r2SCAN+rVV10 gives a surface Mo atom (bonded to 10 Mo, and to 2 C and O of the adsorbate; 0.1 Å above the adsorbate-free surface's top heavy atom) beside intact adsorbed 2,2,6,6-tetramethyl-3,5-heptanedione (enol) on adsorbate-free Mo (110) facet (at a coverage of 0.65/nm²) a Mo-Mo bond length (min) of 2.69 Å, a maximum bond distance r_max(Mo–Mo) of 3.21 Å, a shortest Mo(surface)–C(adsorbate) bond length of 2.18 Å, a Mo-C bond length to adsorbate (max) of 2.48 Å and a Mo–O bond length to the adsorbate of 2.56 Å.